Calculated properties

Sr4Se3S in No. 221 by r2SCAN → formation enthalpy -2.4 eV per atom